Computed values

* ilmenite sodium bismuthate(V): r²SCAN + spin-orbit coupling spin splitting ΔEVB 0.00 meV, linear spin-splitting coefficient for holes 0.00 eV Å, CB spin splitting 0.00 meV, k-linear conduction-band spin-splitting coefficient 0.00 eV Å
* (NH₄)₂C₈O₄F₄ (space group C2/m): r²SCAN + spin-orbit coupling spin splitting ΔEVB 0.00 meV, linear spin-splitting coefficient for holes 0.00 eV Å, CB spin splitting 0.00 meV, k-linear conduction-band spin-splitting coefficient 0.00 eV Å
* C10H8Cl2Cu2N2 (space group P21/c): r²SCAN + spin-orbit coupling spin splitting ΔEVB 0.00 meV, linear spin-splitting coefficient for holes 0.00 eV Å, CB spin splitting 0.00 meV, k-linear conduction-band spin-splitting coefficient 0.00 eV Å
* RaB2H6 (space group R3m): r²SCAN + spin-orbit coupling spin splitting ΔEVB 0.00 meV, CB spin splitting 130 meV
* ordered Ba₀.₅Sr₀.₅AgSeF (space group P4mm): r²SCAN + spin-orbit coupling spin splitting ΔEVB 0.00 meV, CB spin splitting 0.00 meV
* C₁₃H₈N₂O₅ (space group Fdd2): r²SCAN + spin-orbit coupling spin splitting ΔEVB 0.00 meV, CB spin splitting 0.00 meV
* C₁₀H₁₂O₁₄Y₂ (space group P-1): r²SCAN + spin-orbit coupling spin splitting ΔEVB 0.00 meV, linear spin-splitting coefficient for holes 0.00 eV Å, CB spin splitting 0.00 meV, k-linear conduction-band spin-splitting coefficient 0.00 eV Å
* BrClCs₄F₂ (space group P2/m): r²SCAN + spin-orbit coupling spin splitting ΔEVB 0.00 meV, linear spin-splitting coefficient for holes 0.00 eV Å, CB spin splitting 0.00 meV, k-linear conduction-band spin-splitting coefficient 0.00 eV Å
* AgBiMo2O8 (space group I-4m2): r²SCAN + spin-orbit coupling spin splitting ΔEVB 1 meV, CB spin splitting 0.00 meV
* BeCl₄GaLi (space group P2₁/m): r²SCAN + spin-orbit coupling spin splitting ΔEVB 0.00 meV, linear spin-splitting coefficient for holes 0.00 eV Å, CB spin splitting 0.00 meV, k-linear conduction-band spin-splitting coefficient 0.00 eV Å
* AgBr₆K₂Rh (space group P-3m1): r²SCAN + spin-orbit coupling spin splitting ΔEVB 0.00 meV, linear spin-splitting coefficient for holes 0.00 eV Å, CB spin splitting 0.00 meV, k-linear conduction-band spin-splitting coefficient 0.00 eV Å
* PaRbS₂Se (space group P4/mmm): r²SCAN + spin-orbit coupling spin splitting ΔEVB 0.00 meV, linear spin-splitting coefficient for holes 0.00 eV Å, CB spin splitting 0.00 meV, k-linear conduction-band spin-splitting coefficient 0.00 eV Å
* C₁₁H₁₄N₄O₂ (space group P1): r²SCAN + spin-orbit coupling spin splitting ΔEVB 0.00 meV, CB spin splitting 0.00 meV
* KLiS₃Zr (space group P2₁/m): r²SCAN + spin-orbit coupling spin splitting ΔEVB 0.00 meV, linear spin-splitting coefficient for holes 0.00 eV Å, CB spin splitting 0.00 meV, k-linear conduction-band spin-splitting coefficient 0.00 eV Å
* Ag2GaBO4 (space group I-4): r²SCAN + spin-orbit coupling spin splitting ΔEVB 42 meV, CB spin splitting 0.00 meV
* C7H7LiO4 (space group P21/c): r²SCAN + spin-orbit coupling spin splitting ΔEVB 0.00 meV, linear spin-splitting coefficient for holes 0.00 eV Å, CB spin splitting 0.00 meV, k-linear conduction-band spin-splitting coefficient 0.00 eV Å
* Ga-jadeite (GaNaO₆Si₂): r²SCAN + spin-orbit coupling spin splitting ΔEVB 0.00 meV, linear spin-splitting coefficient for holes 0.00 eV Å, CB spin splitting 0.00 meV, k-linear conduction-band spin-splitting coefficient 0.00 eV Å
* CaNaO₄Ta (space group Cmcm): r²SCAN + spin-orbit coupling spin splitting ΔEVB 0.00 meV, linear spin-splitting coefficient for holes 0.00 eV Å, CB spin splitting 0.00 meV, k-linear conduction-band spin-splitting coefficient 0.00 eV Å
* Ga₂O₁₆P₅Rb (space group Pc): r²SCAN + spin-orbit coupling spin splitting ΔEVB 0.00 meV, CB spin splitting 0.00 meV
* Ba5CaTe6 (space group C2/m): r²SCAN + spin-orbit coupling spin splitting ΔEVB 0.00 meV, linear spin-splitting coefficient for holes 0.00 eV Å, CB spin splitting 0.00 meV, k-linear conduction-band spin-splitting coefficient 0.00 eV Å
* C₃₂H₃₆AsClNO₄Rh (space group P1): r²SCAN + spin-orbit coupling spin splitting ΔEVB 0.00 meV, CB spin splitting 11 meV, k-linear conduction-band spin-splitting coefficient 0.07 eV Å
* Mg₃NP (space group P2₁/m): r²SCAN + spin-orbit coupling spin splitting ΔEVB 0.00 meV, linear spin-splitting coefficient for holes 0.00 eV Å, CB spin splitting 0.00 meV, k-linear conduction-band spin-splitting coefficient 0.00 eV Å
* GeO₄PbRb₂ (space group Pmmn): r²SCAN + spin-orbit coupling spin splitting ΔEVB 0.00 meV, linear spin-splitting coefficient for holes 0.00 eV Å, CB spin splitting 0.00 meV, k-linear conduction-band spin-splitting coefficient 0.00 eV Å
* TTCP (Ca₄O(PO₄)₂) (space group P2₁): r²SCAN + spin-orbit coupling spin splitting ΔEVB 0.00 meV, CB spin splitting 0.00 meV
* Cl₂F₄SeTl₂ (space group I4/mmm): r²SCAN + spin-orbit coupling spin splitting ΔEVB 0.00 meV, linear spin-splitting coefficient for holes 0.00 eV Å, CB spin splitting 0.00 meV, k-linear conduction-band spin-splitting coefficient 0.00 eV Å
* AlBaN₇O₂Si₅ (space group P1): r²SCAN + spin-orbit coupling spin splitting ΔEVB 0.00 meV, CB spin splitting 0.00 meV, k-linear conduction-band spin-splitting coefficient 0.06 eV Å
* ordered Bi₂Te₁.₅Se₁.₅ (space group Cm): r²SCAN + spin-orbit coupling spin splitting ΔEVB 41 meV, CB spin splitting 68 meV, k-linear conduction-band spin-splitting coefficient 1.1 eV Å
* NZP-type O₂₄P₆SrZr₄: r²SCAN + spin-orbit coupling spin splitting ΔEVB 0.00 meV, linear spin-splitting coefficient for holes 0.00 eV Å, CB spin splitting 0.00 meV, k-linear conduction-band spin-splitting coefficient 0.00 eV Å
* Na3Ga(SO4)3 (space group R-3): r²SCAN + spin-orbit coupling spin splitting ΔEVB 0.00 meV, linear spin-splitting coefficient for holes 0.00 eV Å, CB spin splitting 0.00 meV, k-linear conduction-band spin-splitting coefficient 0.00 eV Å
* HI₅Li₄ (space group Cm): r²SCAN + spin-orbit coupling spin splitting ΔEVB 0.00 meV, linear spin-splitting coefficient for holes 0.06 eV Å, CB spin splitting 10 meV, k-linear conduction-band spin-splitting coefficient 0.17 eV Å
* C₆H₆CuN₅ (space group Pmmn): r²SCAN + spin-orbit coupling spin splitting ΔEVB 0.00 meV, linear spin-splitting coefficient for holes 0.00 eV Å, CB spin splitting 0.00 meV, k-linear conduction-band spin-splitting coefficient 0.00 eV Å
* AgCl₇Rb₂ (space group C2/m): r²SCAN + spin-orbit coupling spin splitting ΔEVB 0.00 meV, linear spin-splitting coefficient for holes 0.00 eV Å, CB spin splitting 0.00 meV, k-linear conduction-band spin-splitting coefficient 0.00 eV Å